First-principles data

formula; case; theory; remark; result
SiO2(101) (α-cristobalite, single SiOH: 4.9 nm⁻²); "O atom (in C2H7HfO3Zn; bonded to H and Hf; accepting an H bond from O) of the adsorbed product of the step Hf-O-H* + ZnEt2 → Hf-O-ZnEt* + C2H6 (earlier: HfCl4 binds at O-H and loses Cl as HCl, then H2O replaces the grafted group's Cl with OH, releasing HCl (three times)), areal coverage of 0.61 per square nanometer"; r2SCAN+rVV10; the product may have lower forms; "d_O-H 0.96 Å; d_O-Hf 1.98 Å; accepted H-bond length (H···acceptor, O donor) 1.94 Å; z coordinate relative to the highest non-hydrogen atom of the slab without adsorbate 1.7 Å"
hydroxylated α-Al2O3(0001) surface with 15.3 bridging OH groups per nm²; "surface O atom (bonded to H and 2 Al, and to Al of the adsorbate; donating 2 H bonds to O; 0.2 Å above the adsorbate-free surface's top heavy atom) beside intact adsorbed AlMe3, areal coverage of 0.73 per square nanometer"; r2SCAN+rVV10; -; "d_O-H 0.99 Å; shortest O–Al bond length 1.90 Å; maximum bond distance r_max(O–Al) 2.17 Å; r(O_surf–Al_ads) 1.93 Å; min. donated HB length (H···O) 2.03 Å"
fluorinated monoclinic HfO2(-111), with 18.3 F per nm²; "O atom (bonded to H and C, and to Hf of the surface; donating an H bond to F) of intact adsorbed iPrOH, coverage 0.76 per nm²"; r2SCAN+rVV10; "the surface is metastable, as it has a lower form; a bond of the surface opens"; "d_O-H 0.98 Å; d_O-C 1.49 Å; adsorbate–substrate bond distance d(O–Hf) 2.21 Å; H···acceptor distance of the hydrogen bond donated to F 1.62 Å; z coordinate relative to the highest non-hydrogen atom of the slab without adsorbate 0.0 Å"